First-principles data

a-O60Al40, thallium atom occupying an aluminum site (TlAl), site average
functional: HSE06 hybrid DFT
remark: this method failed its lab check; a learned potential made the glass
effective correlation energy U (charge -1): -0.83 eV